rev-vdW-DF2 predicts that the band of the C-O stretch of CO bonded to Ru (mixed with the C-O stretch of CO bonded to W; one mode per cell) at the reacting site after the step W(CO)6 → W(CO)5* + CO* on bare Ru(0001) surface (in-plane cell area of 1.0 nm²) (remark: such values missed their lab check in r2SCAN+rVV10; the product may have lower forms) has a harmonic normal-mode frequency of 1959 cm-1.